First-principles data

- Cu-Al compound Cu3Al in No. 59, vacancy-mediated Cu self-diffusion jump, Cu(2b) → Cu(4e), jump distance 2.57 Å, fractional vector (-0.5, -0.25, 0.17), cell setting with a < b: DFT (PBEsol) (remark: not checked against measurements) saddle-point energy relative to the initial state 0.86 eV, reverse migration barrier 0.90 eV
- CHCCHCHC* → CHCCH* + CHC* on the N-terminated ε-TaN(10-11) surface: rev-vdW-DF2 (remark: this method missed its lab check; the barrier may be far too high, as the path may not begin at the reactant's lowest pose) transition-state energy relative to the adsorbed reactant 1.29 eV
- O interstitial in an amorphous In-Zn mixed oxide (In:Zn = 2:1 by moles of metal), at a site where it rests at charge 0 as a peroxide ion, with O bonded to Zn at 2.03 Å, In at 2.18 Å, Zn at 2.44 Å, and O bonded to Zn at 2.09 Å, In at 2.28 Å, In at 2.56 Å: HSE06 (relaxed in HSE06) (remark: a learned potential made the glass; not checked against measurements, and a related check on crystals missed; one site in one model) (-/0) level's depth below the conduction band minimum -0.05 eV, (2-/-) level's depth below the conduction band minimum 0.80 eV, (2-/0) level relative to the valence band maximum 1.67 eV, (-/0) level relative to the valence band maximum 2.10 eV, (2-/-) level relative to the valence band maximum 1.25 eV
- β-Si3N4 in No. 176, aluminum incorporated on the silicon sublattice adjacent to an oxygen interstitial, charge 0, spin 1/2, about C1 symmetry, nucleus: N with 1 O at 1.44 Å, 2 Si at 1.78 to 1.81 Å and 1 Al at 1.99 Å, 1.44 Å from the atom with the most spin: HSE06 hybrid DFT l = 1 component of the spin population in the atom's PAW sphere 0.025 electrons
- breaking of the silicon-silicon bond in Si(SiH3)2(OH)-SiH3 (a molecular model of silicon) by liquid water, 4 additional explicit water molecules, pure water, associative mechanism: ωB97M-V/C-PCM//B3LYP-D4 (remark: this method missed its lab check) Δ‡G at 25 °C (greatest increase from the reactants or any preceding local minimum) 113.5 kJ/mol, log₁₀(k_TST/s⁻¹) per bond (pure H₂O, 25 °C) -7.1
- formation of GeCl3SiClF2 from GeCl4 and SiF2 via gas-phase insertion: transition-state theory with Eckart tunneling on PW6B95-D3(BJ)//ωB97X-D3(BJ) (remark: the same calculation in ωB97M-V missed its lab check on rates; may be far slower at low pressure) log10(k∞/cm³ molecule⁻¹ s⁻¹) at 100 °C -20.5, log10(k∞/cm³ molecule⁻¹ s⁻¹) at 200 °C -19.2, log10(k∞/cm³ molecule⁻¹ s⁻¹) at 300 °C -18.3, log10(k∞/cm³ molecule⁻¹ s⁻¹) at 400 °C -17.6
- 4H-SiC in No. 186, palladium incorporated on the silicon sublattice, Si_h site, net magnetic moment 2 μB when the charge is 0 and 3 μB when it is -1: HISS (remark: such values missed their lab check) luminescence band width at 0 K for capture of an electron by the defect with charge 0 0.38 eV, 0 K emission peak width (FWHM) for capture of a VBM hole by the -1 charge state 0.36 eV
- amorphous SiO2 with 4.1×10¹⁴ OH/cm², reaction Mo(cht)(CO)3 → Mo(cht)(CO)2* + CO (Mo(cht)(CO)3 = tricarbonyl(cycloheptatriene)molybdenum), slab cell with a surface area of 1.45 nm²: ωB97M-V//r2SCAN+rVV10 (remark: not checked against measurements; one patch of a glass that a learned potential made; the slab has a lower form) ΔEr for forming the adsorbed products from the non-interacting reactants 0.17 eV, reaction energy from the separated reactants to the separated products 0.31 eV, desorption energy of the gaseous by-product 0.14 eV
- interstitial Mg in amorphous Si2N2O, average of the lowest-energy sites of the cells: DD-PBE0 on r2SCAN geometries (remark: not checked against measurements; a learned potential made the glass; the guest binds to a flaw of the glass in some cells) (0/2+) level relative to the valence band maximum 2.71 eV
- the reaction CH3CCHCCH2* → CH3CCHCCH* + H* on Al/Co-terminated CoAl(110): rev-vdW-DF2 C-H separation at the saddle point for the dissociating bond 1.53 Å, TS imaginary mode frequency with a frozen slab (absolute value) 744 1/cm, total net Bader charge of the adsorbed species in the TS geometry -1.46 e, ΔE_ZPE‡ for the forward reaction -0.14 eV
- amorphous In-Zn oxide (In:Zn = 5:1), Zn atom (bonded to 5 O; 2.87 Å from the defect) at an O vacancy holding one H (charge +1; as H on metal; the missing O was bonded to 4 In; nearest metals In at 2.2 Å, In at 2.3 Å, In at 2.5 Å, In at 2.7 Å and Zn at 2.9 Å): r2SCAN meta-GGA (remark: not checked against measurements; a learned potential made the glass; without the cell's charged background, about 0.2 eV higher per unit of positive charge; with the core hole its sign may differ) initial-state Zn 1s binding energy relative to the average for zinc in the defect-free film 0.24 eV, change in the atom's initial-state Zn 1s binding energy on introducing the defect 0.04 eV
- unsupported 7-cation-layer Hf0.5Zr0.5O2 (101) slab cleaved from the monoclinic P21/c phase, interleaved Hf and Zr atomic planes, adsorbate-free: r2SCAN+rVV10 (remark: not checked against measurements; the k-mesh can miss a band edge) average ionization potential of the two surfaces 6.45 eV, average electron affinity (EA) of the top and bottom surfaces 1.96 eV, theoretical Eg (counting any surface states) 4.5 eV
- pristine W(110), reaction [C4H9O3P]H* + HfCp2Me2 → [C4H9O3P]Hf(C5H5)2Me* + CH4 (HfCp2Me2 = bis(cyclopentadienyl)dimethylhafnium) at a full inhibitor layer of butylphosphonic acid (bound by BuPO3H2 → PC4H10O3* + ½ H2; 5.4 per nm²), less one molecule per cell,, slab cell with a surface area of 1.48 nm²: rev-vdW-DF2//r2SCAN+rVV10 (remark: not checked against measurements; the reference layer relaxed to a lower form) apparent activation energy relative to the separated reactants 1.70 eV, ΔEr for forming the adsorbed products from the non-interacting reactants 1.37 eV, reaction energy from the separated reactants to the separated products 0.92 eV
- gas-phase dissociative electron attachment e⁻ + PbMe4 → PbMe3 + CH3⁻: r2SCAN-D4//ωB97X-D3(BJ) (remark: not checked against measurements) thermodynamic threshold energy at 0 K 2.27 eV
- gas-phase ion-pair formation e⁻ + CF3COMe → CF3⁻ + CH3CO⁺ + e⁻, parent molecule: 1,1,1-trifluoroacetone: B2GP-PLYP-D3(BJ)//ωB97X-D3(BJ) (remark: not checked against measurements) thermodynamic threshold energy at 0 K 8.74 eV
- initially bare Ir(100), after adsorbing 27.2 H per nm², 1.18 nm² cell: rev-vdW-DF2//r2SCAN+rVV10 (remark: r2SCAN+rVV10 missed its lab check on level shifts) WF 4.59 eV, work function change upon surface modification -1.21 eV